Within HSE, cubic Lu2Pb2O7 in Fd-3m, #227 is found to have a computed bandgap energy of 2.30 eV. ScRh4In3 in I4/mmm was studied in LDA, where its shear modulus μ equals 61 GPa and its Young's modulus (Y) equals 165 GPa. Sr2PbO4 in Pbam was studied in r2SCAN+rVV10, where its electron DOS mass equals 0.39 m0, its m*_DOS,h equals 4.44 m0, its smallest vertical gap to the next band up among states near the conduction band edge equals 1.07 eV, its m*e along the lightest axis equals 0.34 m0, its maximum directional electron effective mass equals 0.45 m0 and its energy separation between the CBM and the opposite-spin conduction band edge equals 0.00 eV. Within r²SCAN, LuAG (Al5Lu3O12) is found to have a Fröhlich coupling constant for electrons of 2.93, a large-polaron binding energy Ep (electrons) of 220.2 meV, a phonon-renormalised electron mass (Fröhlich polaron) of 1.844 m0, an ε∞ (polaron model input) of 3.43, a zero-frequency permittivity ε(0) used in polaron modelling of 11.7 and a mode-averaged longitudinal polar-optical phonon energy of 72 meV.